## Y3Os8B6 [Fmmm, no. 69], r2SCAN structure, axes a < b < c
r2SCAN + Boltzmann transport with a constant relaxation time results
remark: this method missed its lab check on Hall coefficients for a constant mean free path
ordinary low-field Hall coefficient R_H for B ∥ a at 295 K (negative for electrons): 4.11 ×10⁻¹⁰ m³/C
weak-field ordinary Hall coefficient at 295 K with the magnetic field along the b axis: 7.62 ×10⁻¹⁰ m³/C
low-field ordinary Hall coeff. (295 K, B ∥ c, n-type negative): -2.94 ×10⁻¹⁰ m³/C
ordinary ⟨R_H⟩ (295 K, B → 0, orientation average): 2.93 ×10⁻¹⁰ m³/C

## AgCdSb [F-43m, no. 216], r2SCAN structure
r2SCAN + Boltzmann transport with a constant mean free path results
remark: this method missed its lab check; without dispersion, so weakly bound layers or chains may lie too far apart; the mean Hall coefficient's sign depends on the scattering that is assumed; the bands' parts of the mean Hall coefficient nearly cancel, so unequal scattering could change even its sign
295 K ordinary Hall coeff. (low field, − for electrons, + for holes): 0.798 ×10⁻¹⁰ m³/C

## Zr2Rh [I4/mcm], r2SCAN structure
r2SCAN + Boltzmann transport with a constant mean free path results
remark: this method missed its lab check; the lattice has imaginary phonons at 295 K in one or more functionals; the bands' parts of the mean Hall coefficient nearly cancel, so unequal scattering could change even its sign
ordinary low-field Hall coefficient R_H for B ∥ a at 295 K (negative for electrons): 1.15 ×10⁻¹⁰ m³/C
low-field ordinary Hall coeff. (295 K, B ∥ c, n-type negative): -1.26 ×10⁻¹⁰ m³/C
ordinary ⟨R_H⟩ (295 K, B → 0, orientation average): 0.349 ×10⁻¹⁰ m³/C

## Li3Pb [Fm-3m], r2SCAN structure
PBEsol + Boltzmann transport with a constant mean free path results
remark: the same calculation in r2SCAN missed its lab check
295 K ordinary Hall coeff. (low field, − for electrons, + for holes): 2.44 ×10⁻¹⁰ m³/C

## Lu3Ru [Pnma, no. 62], r2SCAN structure, axes c < a < b
r2SCAN + Boltzmann transport with a constant relaxation time results
remark: this method missed its lab check on Hall coefficients for a constant mean free path
ordinary low-field Hall coefficient R_H for B ∥ a at 295 K (negative for electrons): -3.95 ×10⁻¹⁰ m³/C
weak-field ordinary Hall coefficient at 295 K with the magnetic field along the b axis: -12.8 ×10⁻¹⁰ m³/C
low-field ordinary Hall coeff. (295 K, B ∥ c, n-type negative): -2.42 ×10⁻¹⁰ m³/C
ordinary ⟨R_H⟩ (295 K, B → 0, orientation average): -6.37 ×10⁻¹⁰ m³/C

## ScRhGe [Pnma, no. 62], r2SCAN structure, axes b < a < c
HSE06 + Boltzmann transport with a constant mean free path results
remark: the same calculation in r2SCAN missed its lab check; the mean Hall coefficient's sign depends on the scattering that is assumed
ordinary low-field Hall coefficient R_H for B ∥ a at 295 K (negative for electrons): 3.75 ×10⁻¹⁰ m³/C
weak-field ordinary Hall coefficient at 295 K with the magnetic field along the b axis: 0.118 ×10⁻¹⁰ m³/C
low-field ordinary Hall coeff. (295 K, B ∥ c, n-type negative): -8.02 ×10⁻¹⁰ m³/C
ordinary ⟨R_H⟩ (295 K, B → 0, orientation average): -1.38 ×10⁻¹⁰ m³/C

## Ta4N5 [I4/m, no. 87], r2SCAN structure
PBEsol + Boltzmann transport with a constant mean free path results
remark: the same calculation in r2SCAN missed its lab check; so anisotropic that a polycrystal's value can lie far from the mean
ordinary low-field Hall coefficient R_H for B ∥ a at 295 K (negative for electrons): -2.26 ×10⁻¹⁰ m³/C
low-field ordinary Hall coeff. (295 K, B ∥ c, n-type negative): -11.8 ×10⁻¹⁰ m³/C
ordinary ⟨R_H⟩ (295 K, B → 0, orientation average): -5.44 ×10⁻¹⁰ m³/C

## TaBe12 [I4/mmm, no. 139], r2SCAN structure
r2SCAN + spin-orbit coupling + Boltzmann transport with a constant relaxation time results
remark: the same calculation in r2SCAN missed its lab check on Hall coefficients for a constant mean free path
ordinary low-field Hall coefficient R_H for B ∥ a at 295 K (negative for electrons): 3.44 ×10⁻¹⁰ m³/C
low-field ordinary Hall coeff. (295 K, B ∥ c, n-type negative): 7.51 ×10⁻¹⁰ m³/C
ordinary ⟨R_H⟩ (295 K, B → 0, orientation average): 4.79 ×10⁻¹⁰ m³/C

## La3Sn4 [Cmcm, no. 63], r2SCAN structure, axes a < b < c
HSE06 + Boltzmann transport with a constant relaxation time results
remark: the same calculation in r2SCAN missed its lab check on Hall coefficients for a constant mean free path
ordinary low-field Hall coefficient R_H for B ∥ a at 295 K (negative for electrons): 11.0 ×10⁻¹⁰ m³/C
weak-field ordinary Hall coefficient at 295 K with the magnetic field along the b axis: 15.9 ×10⁻¹⁰ m³/C
low-field ordinary Hall coeff. (295 K, B ∥ c, n-type negative): 17.9 ×10⁻¹⁰ m³/C
ordinary ⟨R_H⟩ (295 K, B → 0, orientation average): 14.9 ×10⁻¹⁰ m³/C

## NbIr [P4/mmm, no. 123], r2SCAN structure
LAK + Boltzmann transport with a constant mean free path results
remark: the same calculation in r2SCAN missed its lab check; the lattice has imaginary phonons at 295 K in one or more functionals
ordinary low-field Hall coefficient R_H for B ∥ a at 295 K (negative for electrons): 0.925 ×10⁻¹⁰ m³/C
low-field ordinary Hall coeff. (295 K, B ∥ c, n-type negative): 0.311 ×10⁻¹⁰ m³/C
ordinary ⟨R_H⟩ (295 K, B → 0, orientation average): 0.721 ×10⁻¹⁰ m³/C

## CaIrSi3 [I4mm, no. 107], r2SCAN structure
LAK + Boltzmann transport with a constant relaxation time results
remark: the same calculation in r2SCAN missed its lab check on Hall coefficients for a constant mean free path
ordinary low-field Hall coefficient R_H for B ∥ a at 295 K (negative for electrons): 2.99 ×10⁻¹⁰ m³/C
low-field ordinary Hall coeff. (295 K, B ∥ c, n-type negative): -0.663 ×10⁻¹⁰ m³/C
ordinary ⟨R_H⟩ (295 K, B → 0, orientation average): 1.77 ×10⁻¹⁰ m³/C

## cubic Laves phase CaPt2, r2SCAN structure
r2SCAN + Boltzmann transport with a constant relaxation time results
remark: this method missed its lab check on Hall coefficients for a constant mean free path; the mean Hall coefficient's sign depends on the scattering that is assumed
295 K ordinary Hall coeff. (low field, − for electrons, + for holes): 1.65 ×10⁻¹⁰ m³/C